| crystal | space group | system | functional | remark | result |
|---|---|---|---|---|---|
| Al2Ge2O7 | No. 43 | - | HSE06 | - | calculated minimum direct band gap 5.43 eV |
| V4Ti3RhS14 | No. 143 | - | HSE06 | - | calculated energy gap 0.7 eV |
| ZnNiSi2O6 | C2/c | - | r²SCAN+U | - | largest atom-resolved magnetic moment 1.72 μ_B; μ0M 0.00 T; energy of the lowest non-ferromagnetic order relative to the ferromagnetic state -1 meV per magnetic atom |
| A15 AuNb3 | - | - | r²SCAN | - | crystallographic density Dx 11.12 g cm⁻³; E_compound − E_competing phases 5 meV per atom; cohesion energy 5.81 eV/atom; total density of states (TDOS) at EF 1.39 per eV per atom |
| LaPt2Au3 | Imm2 | (110) surface | LDA | - | specific surface energy 1.5 J/m² |
| GeS2 | P3221 | (01-11) surface | r²SCAN+rVV10 | - | specific surface energy 0.3 J/m² |
| Ga8Nb8TiSb7 | No. 99 | - | r²SCAN+rVV10 | - | formation energy from the elements -0.2 eV/atom |
| KNi2TiO3(AsO4) | R-3 | - | r²SCAN+U+rVV10 | - | bulk elastic modulus 103 GPa |
| PtY2Te2 | No. 166 | - | r²SCAN | - | magnetic moment 0.0 Bohr magnetons per atom |
| Tm3YS6 | R3 | - | r²SCAN | - | volume per atom 24 Å³/atom |
| SnCdAg2SeS3 | No. 8 | H in an interstitial position | a hydrogen-like model (on r²SCAN+rVV10's band mass) | a hydrogen-like estimate | deepest defect level measured from the nearest band edge 0.02 eV; donor ionization energy ΔED from the conduction band edge 0.02 eV |
| Ba3O14 | No. 12 | - | r²SCAN+rVV10 | - | bulk elastic modulus 42 GPa |
| Al2Tb2CaGeTe8 | No. 11 | (20-1) facet | r²SCAN+rVV10 | may be polar | specific surface energy 0.5 J/m² |
| Ir2Rh5Ta4Hf2Sb7 | No. 1 | (110) facet | r²SCAN | may be polar | specific surface energy 1.8 J/m² |
| PtNiFe | No. 62 | neutral Fe vacancy defect | r²SCAN | - | change in total supercell magnetisation on introducing a vacancy -2.62 μ_B |
| NiCoSi2 | No. 31 | - | r²SCAN | - | shear modulus G 92 GPa; Young's modulus (Y) 237 GPa |